Calculated properties

Calculations on TiMoRu2 [P4/mmm] with DFT (PBEsol) yield a C13 of 212.4 GPa, a C33 of 364.3 GPa, a C44 of 118.5 GPa, a ν_H of 0.318, a speed of sound (longitudinal, polycrystalline) of 6.415 km s⁻¹ and a transverse elastic wave velocity in the polycrystal of 3.317 km s⁻¹.